We ran r2SCAN+U on triclinic Fe7ZnO12 (P-1, No. 2) (element: O) and found that its surface V_O formation energy is 1.69 eV. When triclinic Ni9O14 (P-1, No. 2) (element: O) is calculated with r2SCAN+U, the surface V_O formation energy is 1.14 eV. When NiIn3V4O16 (P-1) (element: O, face: (0 1 1)) is calculated with r2SCAN+U, the surface V_O formation energy is -0.04 eV. We ran r2SCAN+U on monoclinic NiTiP2O8 (C2/m, No. 12) (element: O) and found that its surface V_O formation energy is 4.12 eV. When monoclinic WTeO6 (P21/c, No. 14) (element: O) is calculated with r2SCAN+U, the surface V_O formation energy is -0.19 eV.